First-principles data

Crystal & Symmetry & Case & Functional & Remark & Work function [eV] \\
\hline
Ca-Mg-Al compound Ca3Mg2Al7 & - & (100)-oriented film, film thickness ~14 Å, plane indexed on the ordered lattice, Sn replacing the outermost Al atoms & SCAN+rVV10 & doubtful: a label or description may not fit the structure that was computed & 3.5 \\
Mn-Ni compound MnNi2 & I4_1/amd & (0 0 1) face, slab thickness = 16.2 Å & DFT-r2SCAN & - & 4.6 \\
Pd-Ga-Al compound Pd2Ga2Al & - & (10-10)-oriented film, film thickness ~11 Å, plane indexed on the ordered lattice, Tl replacing the outermost Ga atoms & TM & - & 4.0 \\
vanadium gold sulfide (V2AuS4) & Imm2 & (1 1 0) face, slab thickness = 9.2 Å & DFT-PBEsol & - & 4.7 \\
ordered Rb0.5K0.5N2(0 1 0) & C2/m & slab thickness = 6.7 Å & DFT-PBEsol & - & 1.4 \\
Mn-Ni-Sn compound MnNiSn & P6_3/mmc & (11-20) face, slab thickness = 8.6 Å & TM & - & 4.6 \\
terbium gold silicide (TbAu2Si2) & I4/mmm & (1 0 0) face, slab thickness = 6.4 Å & DFT-PBEsol & - & 4.4 \\
Ni-Cu-Al compound Ni3Cu2Al5 & Cmmm & (1 0 0) face, slab thickness = 6.1 Å & DFT-r2SCAN & - & 4.8 \\
barium silver gallium germanide (BaAg2GaGe) & P4/nmm & (1 0 0) face, slab thickness = 9.1 Å & r2SCAN-L & - & 3.5 \\
Ta-W-Ru compound Ta4WRu & - & (110)-oriented film, t ≈ 9 Å, outermost Ru atoms replaced with Os & HSE12s & - & 4.7 \\
Rh-In-Bi compound RhInBi & F-43m & (1 1 0) face, slab thickness = 20.5 Å & DFT-r2SCAN & - & 4.4 \\
La-Pd-Ni-Cu compound La2PdNiCu & P2_1/m & (0 1 0) face, slab thickness = 4.1 Å & DFT-r2SCAN & - & 2.6 \\
Pd-Au-Sn compound PdAuSn & I4mm & (1 1 0) face, slab thickness = 15.0 Å & r2SCAN+SOC & - & 4.7 \\
ScTi3In3 & P63/m & (10-11) surface, 7.8 Å film & SG4 & - & 3.8 \\
Mg-Au-Ag compound Mg2AuAg & Fm-3m & (1 1 0) face, slab thickness = 6.9 Å & r2SCAN+D3(BJ)-ATM+SOC & - & 4.0 \\
iron nitride (FeN2) & Pnnm & (0 1 0) face, slab thickness = 6.8 Å & DFT (LDA) & - & 4.6 \\
VRu3Si2 & P4/mmm & (110) surface, 6.2 Å film & DFT-r2SCAN & - & 4.8 \\
Sc6CN2 & - & (100)-oriented film, film thickness ~14 Å, plane indexed on the ordered lattice, Ga replacing the outermost Sc atoms & DFT-HSE06 & - & 4.1 \\
hafnium cobalt boride (Hf2Co6B) & Fm-3m & (1 1 1) face, slab thickness = 17.2 Å & N12 & - & 4.5 \\
Ti-Pt compound TiPt & P4/mmm & (1 1 0) face, slab thickness = 9.8 Å & DFT-r2SCAN & - & 4.3 \\
Y-Zn-Al compound Y4ZnAl & - & (101)-oriented film, t ≈ 10 Å, outermost Y atoms replaced with Lu & MS-PBEl & - & 3.0 \\
nickel bismuth telluride (NiBiTe) & P3m1 & (11-20) face, slab thickness = 12.0 Å & DFT (LDA) & - & 4.8 \\
Sr-La compound SrLa2 & P-3m1 & (10-10) face, slab thickness = 9.8 Å & HSE12s & - & 2.8 \\
Mg-Zr compound Mg5Zr4 & I4/mmm & (1 0 0) face, slab thickness = 9.8 Å & DFT (LDA) & - & 3.4 \\